DFT results

| crystal | space group | case | functional | remark | ΔE_f [eV atom⁻¹] | measured |
|---|---|---|---|---|---|---|
| rhombohedral tetraaluminium tricarbide | - | - | PET-MAD-S 1.6+D3(BJ) (machine-learned potential) | - | -0.24 | formation enthalpy = -209 kJ/mol (298 K) |
| Fe2CoNi | Pmmm, orthorhombic | - | DFT (PBEsol) | - | 0.01 | - |
| ordered Hf0.5Ti0.5SSe | P-3m1, trigonal | - | vdW-DF-cx | doubtful: it includes the strain energy of another functional's geometry | -1.42 | - |
| ordered HfGe0.5Si0.5O4 | I-4, tetragonal | - | DFT (PBE) | - | -2.79 | - |
| Sc3In2AlN6 | C2/m, monoclinic | - | SevenNet-0+D3(BJ) (machine-learned potential) | - | -1.20 | - |
| TiSn2O6 | C2, monoclinic | - | TPSS | doubtful: it includes the strain energy of another functional's geometry | -2.08 | - |
| MgCdZnO3 | Cm | - | DFT-LDA | doubtful: it includes the strain energy of another functional's geometry | -1.79 | - |
| CrGeTe2 | P-3m1, trigonal | - | PET-OMat-S (machine-learned potential) | - | -0.02 | - |
| YSc4N5 | Immm | - | DFT (PBE) | doubtful: it includes the strain energy of another functional's geometry | -1.84 | - |
| CoNi4AlSi4 | Cmmm, orthorhombic | - | MACE-MPA-0 (machine-learned potential) | - | -0.40 | - |
| Nb2Si3C5 | Imm2, orthorhombic | - | DFT (r2SCAN) | - | 0.07 | - |
| TaMo | Cmmm | - | DFT (PBEsol) | doubtful: it includes the strain energy of another functional's geometry | -0.09 | - |
| In4GaP5 | R3m | - | PBE+D3(BJ) | doubtful: it includes the strain energy of another functional's geometry | -0.25 | - |
| cubic zinc thioindate | Fd-3m, cubic | - | DFT (r2SCAN) | - | -0.83 | - |
| CaMgSi (calcium magnesium silicide) | Pnma, orthorhombic | - | DFT (PBEsol) | - | -0.46 | - |
| Sc2Sb2S3Te3 | Cm | sheet, 1 layer | PBE+D3(BJ) | - | -0.77 | - |
| Na3Cl2Br | P-6m2 | - | PBEsol+D3 | - | -1.98 | - |
| Pb2SO | Pmc21, orthorhombic | - | rVV10 | - | -0.82 | - |
| La2PI2 | P-3m1, trigonal | isolated sheet, 1 layer | PBE+D3(BJ) | - | -1.74 | - |
| cubic lanthanum sesquioxide | Ia-3, cubic | - | DFT (r2SCAN) | - | -3.76 | La2O3 (P-3m1): formation enthalpy = -435 kcal/mol (298 K) |
| RbBr (rubidium bromide) | Pm-3m, cubic | - | PET-MAD-S 1.6 (machine-learned potential) | - | -2.07 | RbBr (Fm-3m): formation enthalpy = -389.2 kJ/mol (298 K) |
| ScTaGe4 | F222, orthorhombic | - | DFT-LDA | doubtful: it includes the strain energy of another functional's geometry | -0.42 | - |
| ordered BaZn0.5Cd0.5OSe | Pm, monoclinic | - | DFT (PBE) | - | -1.58 | - |
| Ba2TiSnO6 | P4mm, tetragonal | - | RPBE | doubtful: it includes the strain energy of another functional's geometry | -2.37 | - |